At the DFT-PBE level, Ag6CdLi5Sn4 (Fmm2) shows an avg. distance from Cd to its 12 NNs of 3.032 Å.

According to revPBE, the (100) surface of PtHgPb4 (I422) (15.1 Å film) has a density of states N(E) averaged over approximately E_F ± 0.2 eV of 0.537 states/eV per atom.

At the rVV10 level, a two-dimensional (2D) nanosheet of Bi5S6Sb3Se6 shows an average nearest-neighbour interatomic distance of 2.713 Å, a thickness d from the bottommost to the topmost atom of 11.10 Å, a unit-cell edge length a of 4.063 Å, a b of 11.39 Å, an avg. distance from Bi to its 3 NNs of 2.797 Å and an avg. distance from Sb to its 3 NNs of 2.677 Å.

At the PET-OMat-S+D3(BJ) (machine-learned potential) level, the (110) surface of chalcopyrite AgGaS2 (7.9 Å slab) shows a surface energy γ of 0.58 J/m2.